Calculated properties

We ran LDA on r²SCAN+rVV10 geometries on a free-standing (100) film of 8 cation layers cut from anatase (I41/amd) TiO2 (bare) (remark: not checked against measurements; these methods wrongly put other TiO2 phases below rutile) and found that its energy difference ΔE relative to the bulk tetragonal rutile (P42/mnm) phase is 218.6 meV per cation and its energy of the bulk counterpart above bulk rutile (P42/mnm) is -35.8 meV per cation.